First-principles data

Q: What does a mean-field microkinetic model on optB88-vdW//rev-vdW-DF2 (worse than guessing on published processes) give for the CpRh(η4-C4H6)/H2 thermal ALD process for Rh on Rh(211) (doses: 10 Pa for 2 s then 100 Pa for 10 s, with 5 s purges) (remark: this model missed its lab check; every site acts as a step edge in the model; the precursor already loosens a ligand as it lands; the model has no sink for the precursor's carbon, so any that stays limits growth; no growth of Rh; that may be false, as this functional puts deposition too far uphill; not yet steady)?
A: The net Rh growth per cycle (200 °C) is 0.00 atoms/nm².